Within RPBE on r²SCAN+rVV10 geometries, a tetragonal BaTiO3(001) film (space group P4mm) between two short-circuited RuO2-terminated SrRuO3(001) electrodes (17 cation planes thick, ending in BaO, cubic perovskite SrRuO3 strained to fit the film, abrupt single-domain model, with La in place of all the outermost cations at its top interface, polarized away from the top interface, reached by spontaneous reversal from the opposite polarity) (remark: the same calculation in HSE06 missed its lab check; sensitive to spin; a band edge is near the Fermi level in r2SCAN+rVV10, so carriers may spill into the film) is found to have an electron barrier (interface that the polarization points away from) of 0.26 eV, an electron barrier (interface that the polarization points toward) of -0.01 eV, a hole barrier (interface that the polarization points away from) of 1.65 eV and a hole barrier (interface that the polarization points toward) of 1.91 eV. a shorted thin-film capacitor of wurtzite-structured Al0.67Sc0.33N(0001) with V-terminated VN(111) as top and bottom electrodes (8 cation planes thick, ordered alloy with zigzag chains of the rarer cation, rock-salt VN strained to fit the film, abrupt single-domain model) was studied in r²SCAN+rVV10 (remark: the same calculation in HSE06 missed its lab check; an electrode reconstructed), where its electron barrier (interface that the polarization points away from) equals 0.78 eV, its electron barrier (interface that the polarization points toward) equals 1.58 eV, its hole barrier (interface that the polarization points away from) equals 2.55 eV and its hole barrier (interface that the polarization points toward) equals 1.75 eV.